Computed values

We ran r2SCAN + T-matrix and Boltzmann transport on a Mo-for-B substitution (Mo_B) in cubic boron phosphide (1 × 10^20 defects per cm^3, each with charge +1 and 2 unpaired electrons, no phonon scattering by free carriers) (remark: this method missed its lab check on dopants that give free carriers; leaves out scattering by the defect's spin or reorientation) and found that its lattice thermal conductivity at 300 K (free paths limited by boundaries to 20 nm) is 25.0 W/(m K), its lattice thermal conductivity at 300 K (free paths limited by boundaries to 100 nm) is 51.5 W/(m K) and its lattice thermal conductivity at 300 K (free paths limited by boundaries to 1000 nm) is 78.4 W/(m K).
We ran r2SCAN+rVV10 on one molecule of HF on a suspended single-layer h-BN nanosheet with a V_6 pore (one hexagon removed) whose 6 edge atoms are each decorated with one H (remark: r2SCAN+rVV10 missed its lab check on the few such cases measured) and found that its energy relative to the free gas (at the transition state for passing through) is 0.46 eV, its adsorption energy (in its physisorption well, negative if bound) is -0.300 eV and its barrier to pass through the sheet from its physisorption well is 0.76 eV.